First-principles data

We ran GW (G0W0 from r2SCAN) on triclinic VCr3Se5S [P1] (remark: doubtful) and found that its calculated band gap is 0.81 eV.